First-principles data

| Compound | Symmetry | Method | Remark | net magnetization [μB per atom] |
|---|---|---|---|---|
| AlSSm2 | Cmcm | r2SCAN | 4f moments left out | 0.0 |
| CuHgInTe3 | C2221 | r2SCAN | - | 0.0 |
| FeO4Ta | P2/c | r2SCAN | - | 0.0 |
| AgScSn2 | P4/mmm | r2SCAN | - | 0.0 |
| O6Sc3V | Ibca | r2SCAN+U | the magnetic order is undecided | 0.0 |
| NbNi2Sn2Y | R3m | r2SCAN | - | 0.0 |
| TlY5Te5 | C2/m | r2SCAN | - | 0.0 |
| HfZrSeS5 | Pm | r2SCAN+D4 | - | 0.0 |
| CoRu2Sc3 | Cmmm | r2SCAN | - | 0.0 |
| C3Ho2Mo2 | C2/m | r2SCAN | 4f moments left out | 0.0 |
| Ba4Bi2I | I-42d | r2SCAN+rVV10 | - | 0.1 |
| AgAs2In3S2 | P-4m2 | r2SCAN+rVV10 | - | 0.0 |
| La2O3Y | P-3m1 | r2SCAN | - | 0.0 |
| Ag2BeS4Si | I-4 | r2SCANh | - | 0.0 |
| GaNb5Sb2 | I4/mcm | r2SCAN | - | 0.0 |
| Os3RuY2 | P63/mmc | r2SCAN | - | 0.0 |
| GdGe2Ir | Immm | r2SCAN | the magnetic order is undecided | 0.0 |
| NaGaVO4 | P2/c | r2SCAN+U | the magnetic order is undecided | 0.0 |
| ordered BeTe0.75Se0.25 | P-4m2 | r2SCAN+rVV10 | - | 0.0 |
| Co3P | I-4 | r2SCAN | - | 0.9 |
| MgZnTe2 | P-4m2 | r2SCAN | - | 0.0 |
| BiSc4Te3 | P-6m2 | r2SCAN+rVV10 | - | 0.0 |
| Zn3BeS4 | I-42m | HSE06 | - | 0.0 |
| half-Heusler PdSbY | F-43m | r2SCAN | - | 0.0 |
| Zn8Te7Se | F-43m | r2SCAN+rVV10 | - | 0.0 |
| AuBi3 | R-3m | r2SCAN+rVV10 | - | 0.0 |
| B2FeNb2 | P4/mbm | r2SCAN | - | 0.0 |
| AgF6S16Sb | C2/c | r2SCAN+rVV10 | - | 0.0 |
| Al3Hf4 | P6/mmm | r2SCAN | - | 0.0 |
| ClNO | P21/c | optB86b-vdW | - | 0.0 |
| Na3HfNbSi3O12 | Cc | r2SCAN | - | 0.0 |
| BaCo3O14P4 | P21/c | r2SCAN+U | - | 0.0 |